SnSiP3 [Pnma] was studied in r2SCAN + spin-orbit coupling (remark: The undoped crystal's own electrons and holes change the coefficient by 10 μV/K or more up to 10²¹ per cm³ at 300 K, up to 10²¹ at 600 K and up to 10²¹ at 900 K, and the second set's often at heavier doping and lower temperature too. Those values, of which some even have their sign reversed, hang on the overlap, and on giving electrons and holes the same relaxation time. r2SCAN can close a real gap. HSE06 gives these bands no gap), where its ratio of a-axis electrical conductivity to relaxation time at 300 K without doping equals 240 ×10¹⁸ per Ω m s, its ratio of a-axis electrical conductivity to relaxation time at 600 K without doping equals 240 ×10¹⁸ per Ω m s, its ratio of a-axis electrical conductivity to relaxation time at 900 K without doping equals 240 ×10¹⁸ per Ω m s, its undoped electrical conductivity over relaxation time along the b axis at 300 K equals 190 ×10¹⁸ per Ω m s, its undoped electrical conductivity over relaxation time along the b axis at 600 K equals 190 ×10¹⁸ per Ω m s and its undoped electrical conductivity over relaxation time along the b axis at 900 K equals 190 ×10¹⁸ per Ω m s.

Within r2SCAN + spin-orbit coupling, CuAg2SbS4 [I-42m] (remark: The undoped crystal's own electrons and holes change the coefficient by 10 μV/K or more up to 10¹⁹ per cm³ at 300 K, up to 10²⁰ at 600 K and up to 10²⁰ at 900 K, and the second set's often at heavier doping and lower temperature too. Those values, of which some even have their sign reversed, hang on the gap, and on giving electrons and holes the same relaxation time. r2SCAN usually makes a gap too narrow. HSE06 gives these bands a gap of 0.68 eV) is found to have a ratio of a-axis electrical conductivity to relaxation time at 300 K without doping of 0.59 ×10¹⁸ per Ω m s, a ratio of a-axis electrical conductivity to relaxation time at 600 K without doping of 1.9 ×10¹⁸ per Ω m s, a ratio of a-axis electrical conductivity to relaxation time at 900 K without doping of 4.5 ×10¹⁸ per Ω m s, an intrinsic c-axis conductivity normalised by the relaxation time τ at 300 K of 0.23 ×10¹⁸ per Ω m s, an intrinsic c-axis conductivity normalised by the relaxation time τ at 600 K of 1.1 ×10¹⁸ per Ω m s and an intrinsic c-axis conductivity normalised by the relaxation time τ at 900 K of 2.8 ×10¹⁸ per Ω m s.

Within r2SCAN + spin-orbit coupling, NiNb2Se2S4 [C2/m] (remark: The undoped crystal's own electrons and holes change the coefficient by 10 μV/K or more up to 10²¹ per cm³ at 300 K, up to 10²¹ at 600 K and up to 10²¹ at 900 K, and the second set's often at heavier doping and lower temperature too. Those values, of which some even have their sign reversed, hang on the overlap, and on giving electrons and holes the same relaxation time. r2SCAN can close a real gap. HSE06 gives these bands no gap) is found to have an electrical conductivity divided by relaxation time (undoped, third-best conducting axis, 300 K) of 1.7 ×10¹⁸ per Ω m s, an electrical conductivity divided by relaxation time (undoped, third-best conducting axis, 600 K) of 1.8 ×10¹⁸ per Ω m s and an electrical conductivity divided by relaxation time (undoped, third-best conducting axis, 900 K) of 2.0 ×10¹⁸ per Ω m s.

RuPS [P2_1/c] was studied in HSE06 + spin-orbit coupling, where its undoped electrical conductivity over relaxation time at 600 K equals 6.1e-05 ×10¹⁸ per Ω m s and its undoped electrical conductivity over relaxation time at 900 K equals 0.0063 ×10¹⁸ per Ω m s.

Within r2SCAN + spin-orbit coupling, AlMg14CuO16 [P4/mmm] (remark: The undoped crystal's own electrons and holes change the coefficient by 10 μV/K or more up to 10¹⁹ per cm³ at 900 K, and the second set's often at heavier doping and lower temperature too. Those values, of which some even have their sign reversed, hang on the gap, and on giving electrons and holes the same relaxation time. r2SCAN usually makes a gap too narrow. HSE06 gives these bands a gap of 2.36 eV) is found to have an undoped electrical conductivity over relaxation time at 600 K of 0.00083 ×10¹⁸ per Ω m s and an undoped electrical conductivity over relaxation time at 900 K of 0.029 ×10¹⁸ per Ω m s.

Within r2SCAN + spin-orbit coupling, GaInZnTe2Se2 [P1] is found to have an intrinsic σ/τ along the most conductive axis at 900 K of 0.0012 ×10¹⁸ per Ω m s, an undoped electrical conductivity normalised by relaxation time τ (second principal axis, 900 K) of 0.00091 ×10¹⁸ per Ω m s and an electrical conductivity divided by relaxation time (undoped, third-best conducting axis, 900 K) of 0.00059 ×10¹⁸ per Ω m s.

Within HSE06 + spin-orbit coupling, molybdenite (MoS2) [P6_3/mmc] is found to have a ratio of a-axis electrical conductivity to relaxation time at 900 K without doping of 0.0018 ×10¹⁸ per Ω m s and an intrinsic c-axis conductivity normalised by the relaxation time τ at 900 K of 0.00096 ×10¹⁸ per Ω m s.

Within HSE06 + spin-orbit coupling, TlTi2C MAX phase is found to have a ratio of a-axis electrical conductivity to relaxation time at 300 K without doping of 440 ×10¹⁸ per Ω m s, a ratio of a-axis electrical conductivity to relaxation time at 600 K without doping of 440 ×10¹⁸ per Ω m s, a ratio of a-axis electrical conductivity to relaxation time at 900 K without doping of 440 ×10¹⁸ per Ω m s, an intrinsic c-axis conductivity normalised by the relaxation time τ at 300 K of 69 ×10¹⁸ per Ω m s, an intrinsic c-axis conductivity normalised by the relaxation time τ at 600 K of 69 ×10¹⁸ per Ω m s and an intrinsic c-axis conductivity normalised by the relaxation time τ at 900 K of 70 ×10¹⁸ per Ω m s.